GeSnSSe in Amm2 (at 6 GPa) was studied in GGA-PBEsol, where its density of states within about 0.2 eV of the Fermi level equals 0.030 states/eV per atom.

Within SCAN, Hf₂Zr₂Si₃Ge in Pm, No. 6 (+1.2% biaxial strain in the (001) plane) is found to have a density of states within about 0.2 eV of the Fermi level of 0.248 states/eV per atom.

Within GGA-PBEsol, Zr₃NbC₄ in R3̄m, No. 166 (+1% biaxial strain in the (0001) plane) is found to have a density of states within about 0.2 eV of the Fermi level of 0.272 states/eV per atom, an energy relative to the unstrained cell of 3.865 meV/atom and a mean in-plane stress, positive in tension of 5.163 GPa.

Within GGA-PBE, Sc₂PtZn in Fm3̄m, No. 225 is found to have a density of states within about 0.2 eV of the Fermi level of 0.586 states/eV per atom and a mean Fermi velocity of 4.437 10⁵ m/s.

Within LDA, Pt₂Ni₂GeSi₃ in P4mm, No. 99 (+2% biaxial strain in the (001) plane, other dimensions held) is found to have a density of states within about 0.2 eV of the Fermi level of 0.288 states/eV per atom.

TlGeN2 in P63/mmc (at 6 GPa) was studied in GGA-PBEsol, where its density of states within about 0.2 eV of the Fermi level equals 0.333 states/eV per atom.

Within r²SCAN, ZrIrSi₂ in Pmn2₁, No. 31 is found to have a density of states within about 0.2 eV of the Fermi level of 0.388 states/eV per atom.

rock-salt zirconium nitride in Fm3̄m, No. 225 was studied in GGA-PBEsol, where its density of states within about 0.2 eV of the Fermi level equals 0.328 states/eV per atom and its mean Fermi velocity equals 10.31 10⁵ m/s.

Within LDA, NbWMoNi in F4̄3m, No. 216 is found to have a density of states within about 0.2 eV of the Fermi level of 1.235 states/eV per atom and a mean Fermi velocity of 2.586 10⁵ m/s.

Within LDA, NbMoC₂ in Pmm2, No. 25 is found to have a density of states within about 0.2 eV of the Fermi level of 0.617 states/eV per atom and a mean Fermi velocity of 3.690 10⁵ m/s.

Si₅C in I4̄m2, No. 119 (-2% uniaxial strain along [001]) was studied in GFN1-xTB (tight binding), where its density of states within about 0.2 eV of the Fermi level equals 0.056 states/eV per atom, its energy relative to the unstrained cell equals 2.456 meV/atom and its uniaxial stress, positive in tension equals -2.190 GPa.

Within GGA-PBEsol, Pt₂GeSi in Pmc2₁, No. 26 is found to have a density of states within about 0.2 eV of the Fermi level of 0.235 states/eV per atom.

WAl in Cmme, No. 67 was studied in LAK, where its density of states within about 0.2 eV of the Fermi level equals 0.544 states/eV per atom and its mean Fermi velocity equals 4.826 10⁵ m/s.

Nb2MnSi6 in C222 (+3% biaxial strain in the (001) plane, other dimensions held) was studied in LDA, where its density of states within about 0.2 eV of the Fermi level equals 0.328 states/eV per atom, its spin polarisation near the Fermi level equals -28.43 % and its largest spin moment on one atom equals 0.933 μB.

Ti2CN in Pmmn (+1.6% uniaxial strain along [010]) was studied in GGA-PBEsol, where its density of states within about 0.2 eV of the Fermi level equals 0.294 states/eV per atom, its energy relative to the unstrained cell equals 3.984 meV/atom and its uniaxial stress, positive in tension equals 8.316 GPa.

Within PBE+D3(BJ), Janus PtSSe (remark: doubtful) is found to have a density of states within about 0.2 eV of the Fermi level of 0.149 states/eV per atom.

Ca₂PbSn₅ in Pmmm, No. 47 (+4.5% shear strain between [100] and [001]) was studied in r²SCAN, where its density of states within about 0.2 eV of the Fermi level equals 0.350 states/eV per atom.

Within LDA (VWN), MnPt3 in Pm-3m (on the lattice of MnNi3) is found to have a density of states within about 0.2 eV of the Fermi level of 0.888 states/eV per atom, a spin polarisation near the Fermi level of 40.30 % and a largest spin moment on one atom of 2.930 μB. When unstrained MnPt3 (phase not stated) is measured, the ordered moment is 3.6 μB (for Mn, 77 K, atomically ordered).

Within GGA-PBE, HfTiC₂ in Pmmn, No. 59 is found to have a density of states within about 0.2 eV of the Fermi level of 0.147 states/eV per atom.

Within LAK, FeCo2NiB2 in Cm is found to have a density of states within about 0.2 eV of the Fermi level of 0.559 states/eV per atom, a spin polarisation near the Fermi level of -60.10 % and a largest spin moment on one atom of 2.670 μB.

Au3InSb in P2/m was studied in GGA-PBEsol, where its density of states within about 0.2 eV of the Fermi level equals 0.360 states/eV per atom.

Within vdW-DF-C09, CdSnTeSe in P-6m2 (remark: doubtful) is found to have a density of states within about 0.2 eV of the Fermi level of 0.090 states/eV per atom.

AgInSn2 in P-6m2 (-1% uniaxial strain along [11-20]) was studied in GGA-PBEsol (remark: doubtful), where its density of states within about 0.2 eV of the Fermi level equals 0.435 states/eV per atom and its energy relative to the unstrained cell equals 0.142 meV/atom.

Within RPBE, Pt₂O in P3̄m1, No. 164 (remark: doubtful) is found to have a density of states within about 0.2 eV of the Fermi level of 0.256 states/eV per atom.